DFT results

[LAK] Sc3TlC in #221, r2SCAN-optimized geometry (remark: its Fermi surface is small, so slight doping could change this greatly): ballistic-limit conductance per cross-sectional area, current crossing the (001) plane = 0.0263 ×10¹⁵ S/m², ballistic-limit conductance per cross-sectional area, current crossing the (110) plane = 0.0236 ×10¹⁵ S/m², ballistic-limit conductance per cross-sectional area, current crossing the (111) plane = 0.0243 ×10¹⁵ S/m²
[r²SCAN] CaCu5 in #191 (remark: not checked against measurements): ballistic-limit conductance per cross-sectional area, current crossing the (0001) plane = 0.926 ×10¹⁵ S/m², ballistic-limit conductance per cross-sectional area, current crossing the (10-10) plane = 0.642 ×10¹⁵ S/m², ballistic-limit conductance per cross-sectional area, current crossing the (11-20) plane = 0.662 ×10¹⁵ S/m², ballistic-limit conductance per cross-sectional area, current crossing the (10-11) plane = 0.869 ×10¹⁵ S/m², orientation-averaged ballistic conductance per unit area = 0.775 ×10¹⁵ S/m²
[LAK] mercury in #191, r2SCAN-optimized geometry (remark: the lattice has imaginary phonons at 295 K in one or more functionals): ballistic-limit conductance per cross-sectional area, current crossing the (0001) plane = 0.166 ×10¹⁵ S/m², ballistic-limit conductance per cross-sectional area, current crossing the (10-10) plane = 0.219 ×10¹⁵ S/m², ballistic-limit conductance per cross-sectional area, current crossing the (11-20) plane = 0.220 ×10¹⁵ S/m², ballistic-limit conductance per cross-sectional area, current crossing the (10-11) plane = 0.186 ×10¹⁵ S/m²
[LAK] Ba3Hg10In in #71, r2SCAN-optimized geometry with lattice parameters a < b < c: ballistic-limit conductance per cross-sectional area, current crossing the (001) plane = 0.253 ×10¹⁵ S/m², ballistic-limit conductance per cross-sectional area, current crossing the (100) plane = 0.288 ×10¹⁵ S/m², ballistic-limit conductance per cross-sectional area, current crossing the (010) plane = 0.215 ×10¹⁵ S/m², ballistic-limit conductance per cross-sectional area, current crossing the (110) plane = 0.277 ×10¹⁵ S/m², ballistic-limit conductance per cross-sectional area, current crossing the (101) plane = 0.290 ×10¹⁵ S/m², ballistic-limit conductance per cross-sectional area, current crossing the (011) plane = 0.229 ×10¹⁵ S/m²
[r²SCAN+SOC] Hf5NiSb3 in P63/mcm, r2SCAN structure: ballistic-limit conductance per cross-sectional area, current crossing the (0001) plane = 0.553 ×10¹⁵ S/m², ballistic-limit conductance per cross-sectional area, current crossing the (10-10) plane = 0.237 ×10¹⁵ S/m², ballistic-limit conductance per cross-sectional area, current crossing the (11-20) plane = 0.237 ×10¹⁵ S/m², ballistic-limit conductance per cross-sectional area, current crossing the (10-11) plane = 0.468 ×10¹⁵ S/m²
[GGA-PBEsol] Li2ZnSi in #194, r2SCAN-optimized geometry: ballistic-limit conductance per cross-sectional area, current crossing the (0001) plane = 0.0821 ×10¹⁵ S/m², ballistic-limit conductance per cross-sectional area, current crossing the (10-10) plane = 0.231 ×10¹⁵ S/m², ballistic-limit conductance per cross-sectional area, current crossing the (11-20) plane = 0.231 ×10¹⁵ S/m², ballistic-limit conductance per cross-sectional area, current crossing the (10-11) plane = 0.216 ×10¹⁵ S/m²
[LAK] Zr5ZnSb3 in #193, r2SCAN-optimized geometry: ballistic-limit conductance per cross-sectional area, current crossing the (0001) plane = 0.263 ×10¹⁵ S/m², ballistic-limit conductance per cross-sectional area, current crossing the (10-10) plane = 0.236 ×10¹⁵ S/m², ballistic-limit conductance per cross-sectional area, current crossing the (11-20) plane = 0.239 ×10¹⁵ S/m², ballistic-limit conductance per cross-sectional area, current crossing the (10-11) plane = 0.269 ×10¹⁵ S/m²
[HSE] half-Heusler MgAuSn in F-43m (remark: not checked against measurements): ballistic-limit conductance per cross-sectional area, current crossing the (001) plane = 0.629 ×10¹⁵ S/m², ballistic-limit conductance per cross-sectional area, current crossing the (110) plane = 0.616 ×10¹⁵ S/m², ballistic-limit conductance per cross-sectional area, current crossing the (111) plane = 0.640 ×10¹⁵ S/m², orientation-averaged ballistic conductance per unit area = 0.628 ×10¹⁵ S/m²
[HSE] D019 Al3Y, r2SCAN-optimized geometry: ballistic-limit conductance per cross-sectional area, current crossing the (0001) plane = 0.572 ×10¹⁵ S/m², ballistic-limit conductance per cross-sectional area, current crossing the (10-10) plane = 0.311 ×10¹⁵ S/m², ballistic-limit conductance per cross-sectional area, current crossing the (11-20) plane = 0.319 ×10¹⁵ S/m², ballistic-limit conductance per cross-sectional area, current crossing the (10-11) plane = 0.490 ×10¹⁵ S/m²
[LAK] fluorite-type CoSi2 in Fm-3m (remark: not checked against measurements): ballistic-limit conductance per cross-sectional area, current crossing the (001) plane = 0.781 ×10¹⁵ S/m², ballistic-limit conductance per cross-sectional area, current crossing the (110) plane = 0.794 ×10¹⁵ S/m², ballistic-limit conductance per cross-sectional area, current crossing the (111) plane = 0.819 ×10¹⁵ S/m², orientation-averaged ballistic conductance per unit area = 0.798 ×10¹⁵ S/m²
[r²SCAN] Heusler Pd2ZrAl in #225, r2SCAN-optimized geometry (remark: the lattice has imaginary phonons at 295 K in one or more functionals): ballistic-limit conductance per cross-sectional area, current crossing the (001) plane = 0.606 ×10¹⁵ S/m², ballistic-limit conductance per cross-sectional area, current crossing the (110) plane = 0.672 ×10¹⁵ S/m², ballistic-limit conductance per cross-sectional area, current crossing the (111) plane = 0.723 ×10¹⁵ S/m²
[HSE] LiRhAl2 in Fm-3m, r2SCAN structure: ballistic-limit conductance per cross-sectional area, current crossing the (001) plane = 0.901 ×10¹⁵ S/m², ballistic-limit conductance per cross-sectional area, current crossing the (110) plane = 0.887 ×10¹⁵ S/m², ballistic-limit conductance per cross-sectional area, current crossing the (111) plane = 0.905 ×10¹⁵ S/m²
[r²SCAN+SOC] LuAu3 in Pmmn, r2SCAN structure, axes a < c < b: ballistic-limit conductance per cross-sectional area, current crossing the (111) plane = 0.519 ×10¹⁵ S/m²
[HSE] W2CoB2 in #71 (remark: not checked against measurements; this method has a lower state, which isn't used): ballistic-limit conductance per cross-sectional area, current crossing the (001) plane = 0.560 ×10¹⁵ S/m², ballistic-limit conductance per cross-sectional area, current crossing the (100) plane = 0.695 ×10¹⁵ S/m², ballistic-limit conductance per cross-sectional area, current crossing the (010) plane = 0.900 ×10¹⁵ S/m², ballistic-limit conductance per cross-sectional area, current crossing the (110) plane = 0.749 ×10¹⁵ S/m², ballistic-limit conductance per cross-sectional area, current crossing the (101) plane = 0.674 ×10¹⁵ S/m², ballistic-limit conductance per cross-sectional area, current crossing the (011) plane = 0.819 ×10¹⁵ S/m²
[GGA-PBEsol] titanium tin carbide MAX phase in #194 (remark: not checked against measurements): ballistic-limit conductance per cross-sectional area, current crossing the (0001) plane = 0.337 ×10¹⁵ S/m², ballistic-limit conductance per cross-sectional area, current crossing the (10-10) plane = 0.633 ×10¹⁵ S/m², ballistic-limit conductance per cross-sectional area, current crossing the (11-20) plane = 0.634 ×10¹⁵ S/m², ballistic-limit conductance per cross-sectional area, current crossing the (10-11) plane = 0.637 ×10¹⁵ S/m², orientation-averaged ballistic conductance per unit area = 0.570 ×10¹⁵ S/m²
[r²SCAN+SOC] SrPdGe3 in #107, r2SCAN-optimized geometry: ballistic-limit conductance per cross-sectional area, current crossing the (001) plane = 0.383 ×10¹⁵ S/m², ballistic-limit conductance per cross-sectional area, current crossing the (100) plane = 0.521 ×10¹⁵ S/m², ballistic-limit conductance per cross-sectional area, current crossing the (110) plane = 0.518 ×10¹⁵ S/m², ballistic-limit conductance per cross-sectional area, current crossing the (101) plane = 0.507 ×10¹⁵ S/m², ballistic-limit conductance per cross-sectional area, current crossing the (111) plane = 0.509 ×10¹⁵ S/m²
[GGA-PBEsol] orthorhombic Y3Ge5, structure optimized with r2SCAN, axes chosen so that b > c > a: ballistic-limit conductance per cross-sectional area, current crossing the (001) plane = 0.159 ×10¹⁵ S/m², ballistic-limit conductance per cross-sectional area, current crossing the (100) plane = 0.249 ×10¹⁵ S/m², ballistic-limit conductance per cross-sectional area, current crossing the (010) plane = 0.343 ×10¹⁵ S/m², ballistic-limit conductance per cross-sectional area, current crossing the (110) plane = 0.264 ×10¹⁵ S/m², ballistic-limit conductance per cross-sectional area, current crossing the (101) plane = 0.247 ×10¹⁵ S/m², ballistic-limit conductance per cross-sectional area, current crossing the (011) plane = 0.260 ×10¹⁵ S/m²
[GGA-PBEsol] CrB-type strontium monogermanide, at the r2SCAN equilibrium geometry, lattice constants ordered c < a < b: ballistic-limit conductance per cross-sectional area, current crossing the (001) plane = 0.286 ×10¹⁵ S/m², ballistic-limit conductance per cross-sectional area, current crossing the (100) plane = 0.201 ×10¹⁵ S/m², ballistic-limit conductance per cross-sectional area, current crossing the (010) plane = 0.127 ×10¹⁵ S/m², ballistic-limit conductance per cross-sectional area, current crossing the (110) plane = 0.199 ×10¹⁵ S/m², ballistic-limit conductance per cross-sectional area, current crossing the (101) plane = 0.262 ×10¹⁵ S/m², ballistic-limit conductance per cross-sectional area, current crossing the (011) plane = 0.273 ×10¹⁵ S/m²
[HSE] ScNiP in #62, r2SCAN-relaxed structure, b < a < c (remark: its Fermi surface is small, so slight doping could change this greatly; this method found a gap on its coarse mesh, which may be false): ballistic-limit conductance per cross-sectional area, current crossing the (111) plane = 0.0193 ×10¹⁵ S/m²
[GGA-PBEsol] LaRhAs in #109, r2SCAN-optimized geometry: ballistic-limit conductance per cross-sectional area, current crossing the (001) plane = 0.263 ×10¹⁵ S/m², ballistic-limit conductance per cross-sectional area, current crossing the (100) plane = 0.334 ×10¹⁵ S/m², ballistic-limit conductance per cross-sectional area, current crossing the (110) plane = 0.394 ×10¹⁵ S/m², ballistic-limit conductance per cross-sectional area, current crossing the (101) plane = 0.340 ×10¹⁵ S/m², ballistic-limit conductance per cross-sectional area, current crossing the (111) plane = 0.391 ×10¹⁵ S/m²
[r²SCAN+SOC] Y2Ni3Si5 in #72, at the r2SCAN equilibrium geometry, lattice constants ordered c < a < b: ballistic-limit conductance per cross-sectional area, current crossing the (111) plane = 0.333 ×10¹⁵ S/m²
[HSE] Pd5InP in P4/mmm, r2SCAN structure: ballistic-limit conductance per cross-sectional area, current crossing the (001) plane = 0.285 ×10¹⁵ S/m², ballistic-limit conductance per cross-sectional area, current crossing the (100) plane = 0.211 ×10¹⁵ S/m², ballistic-limit conductance per cross-sectional area, current crossing the (110) plane = 0.222 ×10¹⁵ S/m², ballistic-limit conductance per cross-sectional area, current crossing the (101) plane = 0.230 ×10¹⁵ S/m², ballistic-limit conductance per cross-sectional area, current crossing the (111) plane = 0.226 ×10¹⁵ S/m²
[LAK] Lu2NiSn6 in #65, structure optimized with r2SCAN, axes chosen so that b > c > a: ballistic-limit conductance per cross-sectional area, current crossing the (001) plane = 0.438 ×10¹⁵ S/m², ballistic-limit conductance per cross-sectional area, current crossing the (100) plane = 0.494 ×10¹⁵ S/m², ballistic-limit conductance per cross-sectional area, current crossing the (010) plane = 0.223 ×10¹⁵ S/m², ballistic-limit conductance per cross-sectional area, current crossing the (110) plane = 0.488 ×10¹⁵ S/m², ballistic-limit conductance per cross-sectional area, current crossing the (101) plane = 0.449 ×10¹⁵ S/m², ballistic-limit conductance per cross-sectional area, current crossing the (011) plane = 0.433 ×10¹⁵ S/m²
[TASK] L10 PtZn (remark: not checked against measurements): ballistic-limit conductance per cross-sectional area, current crossing the (001) plane = 0.846 ×10¹⁵ S/m², ballistic-limit conductance per cross-sectional area, current crossing the (100) plane = 0.662 ×10¹⁵ S/m², ballistic-limit conductance per cross-sectional area, current crossing the (110) plane = 0.611 ×10¹⁵ S/m², ballistic-limit conductance per cross-sectional area, current crossing the (101) plane = 0.718 ×10¹⁵ S/m², ballistic-limit conductance per cross-sectional area, current crossing the (111) plane = 0.676 ×10¹⁵ S/m², orientation-averaged ballistic conductance per unit area = 0.701 ×10¹⁵ S/m²